SiTe (Cmc21) by r²SCAN and r²SCAN+rVV10 => static relative permittivity 13.0